DFT results

| Crystal | Case | Functional | Remark | Result |
|---|---|---|---|---|
| one fluorine atom introduced into the amorphous W<sub>4</sub>N structure | single-cell value, site of lowest energy, neighbors W (2.11 Å), W (2.12 Å), W (2.27 Å) | r2SCAN meta-GGA | a most stable site has a host atom moved to another place, and a lower one may have been missed; a learned potential made the glass | lowest of the three F vibrational frequencies with host atoms fixed 215 cm⁻¹; middle of the three F normal-mode frequencies in a rigid host 384 cm⁻¹; ν<sub>max</sub> of the three F modes (host fixed) 427 cm⁻¹ |
| one fluorine atom introduced into the amorphous Ta<sub>50</sub>N<sub>32</sub>O<sub>18</sub> structure | in one cell, at the most stable site, with nearby atoms Ta 2.05, Ta 2.08, O 2.69 Å away | r2SCAN meta-GGA | a most stable site has a host atom moved to another place, and a lower one may have been missed; a learned potential made the glass | lowest of the three F vibrational frequencies with host atoms fixed 154 cm⁻¹; middle of the three F normal-mode frequencies in a rigid host 386 cm⁻¹; ν<sub>max</sub> of the three F modes (host fixed) 435 cm⁻¹ |
| TS geometry for migration of atomic fluorine into the NiSi<sub>2</sub>(111) surface terminated by Si | end states: most stable surface site and most stable subsurface site down to 2.58 Å, moving atom: the most weakly adsorbed of 5 F per cell (9.8 nm⁻²), others remain adsorbed | rev-vdW-DF2 | the saddle leads to a state with another adatom moved | lower of the two F vibrational frequencies perpendicular to the path (host atoms fixed) 197 cm⁻¹; upper transverse-mode frequency of fluorine in the rigid-lattice approximation 367 cm⁻¹ |
| F(ads) on the Ru (0001) facet | least strongly bound atom of the F adlayer (5.2 nm⁻², 3 per cell), lowest-energy site, other adatoms remaining on the surface | rev-vdW-DF2 | - | lowest of the three vibrational frequencies of F (host atoms fixed) 82 cm⁻¹; second lowest of the three F normal-mode frequencies in a rigid host 85 cm⁻¹; F local vibrational mode (LVM) frequency, highest of three, host frozen 349 cm⁻¹ |
| the transition state for diffusion of F into the Al/Ru-terminated RuAl(110) surface | the most weakly bound atom of an adsorbed layer of 5.3 F atoms/nm² (4 per cell), with the others left on the surface, between its most stable site on the surface and that up to 2.15 Å deep | rev-vdW-DF2 | - | lower of the two F vibrational frequencies perpendicular to the path (host atoms fixed) 321 cm⁻¹; upper transverse-mode frequency of fluorine in the rigid-lattice approximation 386 cm⁻¹ |
| F(ads) on the Mo (111) facet | 1.9 × 10¹⁴ F atoms/cm², lowest-energy position | rev-vdW-DF2 | - | lowest of the three vibrational frequencies of F (host atoms fixed) 112 cm⁻¹; second lowest of the three F normal-mode frequencies in a rigid host 198 cm⁻¹; F local vibrational mode (LVM) frequency, highest of three, host frozen 388 cm⁻¹ |
| transition state for F diffusion into the Si-terminated tetragonal MoSi<sub>2</sub>(112) surface | 4.8 F nm⁻² adsorbed layer with 4 atoms per cell, most weakly bound atom, between its lowest-energy site at depth 0 to 2.15 Å and that at depth 2.15 to 4.3 Å, other atoms of the layer left on the surface | rev-vdW-DF2 | - | lower of the two F vibrational frequencies perpendicular to the path (host atoms fixed) 333 cm⁻¹; upper transverse-mode frequency of fluorine in the rigid-lattice approximation 585 cm⁻¹ |
| TS for inward diffusion of F at Cu(100) | the most weakly bound atom of an adsorbed layer of 10.2 F atoms/nm² (6 per cell), with the others left on the surface, between its most stable site on the surface and that 2.15 to 4.3 Å deep | rev-vdW-DF2 | rough, as the saddle is mainly a motion of other atoms; the saddle leads to a state with another adatom moved | lower of the two F vibrational frequencies perpendicular to the path (host atoms fixed) 207 cm⁻¹; upper transverse-mode frequency of fluorine in the rigid-lattice approximation 368 cm⁻¹ |